DFT results

* HfO₃Zn (#148): PBE0 formation energy per atom -2.69 eV atom⁻¹
* Ba₂O₆TeZn (#225): HSEsol formation energy per atom -2.15 eV atom⁻¹
* LaScSi (#139): r2SCAN formation energy per atom -0.70 eV atom⁻¹
* Ga₂P₄Sr₃ (#15): r2SCAN formation energy per atom -1.05 eV atom⁻¹